Calculations on the (010) face of Rb<sub>2</sub>MgZn<sub>2</sub>Se<sub>4</sub> (space group C2/m, no. 12) (thickness t = 4.0 Å) with r2SCAN yield an ionization energy of 4.96 eV.
Calculations on the (100) face of LaSc<sub>2</sub>Al<sub>2</sub> (space group P4/mbm, no. 127) (thickness t = 8.5 Å) with PBEsol yield a work function of 3.96 eV.
Calculations on the (010) face of Tb<sub>2</sub>Fe<sub>2</sub>CSi<sub>2</sub> (space group C2/m, no. 12) (thickness t = 7.8 Å) with PBEsol yield a surface energy of 2.44 J/m2.
With PBEsol, we obtain for the (010) face of MgIrP (space group P2<sub>1</sub>/c, no. 14) (thickness t = 10.3 Å) a surface energy of 1.54 J/m2.
With r2SCAN, we obtain for a neutral Cs vacancy in Cs2InCrI6 (space group Fm-3m) (40-atom cell) (remark: not the ground state; doubtful: the moment doesn't fit the electron count, so bands are partly filled on this k-mesh) a net spin moment of the cell of 12 μB and a largest spin moment on one atom of 3.294 μB.
With HSE06, we obtain for the (10-11) face of Ti<sub>4</sub>Ir<sub>2</sub>Co (space group R-3m, no. 166) (thickness t = 10.9 Å) a calculated band gap of 0.00 eV.
Calculations on BaY<sub>2</sub>NiO<sub>5</sub> (space group Immm, no. 71) with PBEsol (remark: not the ground state) yield a density of states within about 0.2 eV of the Fermi level of 0.300 states/eV per atom, a spin polarisation near the Fermi level of -60.30 % and a largest spin moment on one atom of 0.977 μB.
Calculations on the (101) face of NbV<sub>4</sub>Mn<sub>5</sub> (space group P4/mmm, no. 123) (thickness t = 11.3 Å) with HSE06 (remark: doubtful: it includes the strain energy of another functional's geometry) yield a surface energy of 3.75 J/m2.
With HSE06, we obtain for the (11-20) face of BaYZn<sub>2</sub>Ge<sub>2</sub> (space group P-3m1, no. 164) (thickness t = 8.5 Å) a work function of 3.21 eV.
Calculations on SrScCuTe<sub>3</sub> (space group P2<sub>1</sub>/m, no. 11) with HSE06 yield an energy of formation of -1.33 eV/atom.
With r2SCAN, we obtain for P substituting for Si (site 5 of 7) in GeSi15 (space group R3) (1 in 30) a lattice constant a of 9.400 Å, a lattice constant c of 11.52 Å, a mean distance from the doped site to its 4 nearest neighbours of 2.353 Å and a change in volume per atom of -0.757 %.
With r2SCAN, we obtain for Ni at the Pt position (12-fold site) in CaPt<sub>7</sub>Bi<sub>2</sub>P<sub>2</sub> (space group I4/mmm, no. 139) (1 in every 14 substituted) a density of states within about 0.4 eV of the Fermi level of 0.373 states/eV per atom.
Calculations on a (100) slab of CsK<sub>2</sub>Au<sub>2</sub> (~10 Å thick, indexed on the ordered crystal's axes) with N12 yield a work function of 1.85 eV.
With r2SCAN, we obtain for the (100) surface of SrPt2CuGa (space group I-4m2) (6.3 Å film) (remark: doubtful) a work function of 3.69 eV.
Calculations on the (010) surface of SrS3 (space group Aea2) (8.1 Å film) with HISS yield an electron affinity of 2.97 eV.
Calculations on neutral antisite Ga on the Hf sublattice in Sc<sub>2</sub>HfGa<sub>5</sub> (space group I4mm, no. 107) (64-atom supercell) with r2SCAN yield a mean outward shift of the defect site's first shell of neighbours of -0.018 Å and a largest shift of a host atom of 0.351 Å.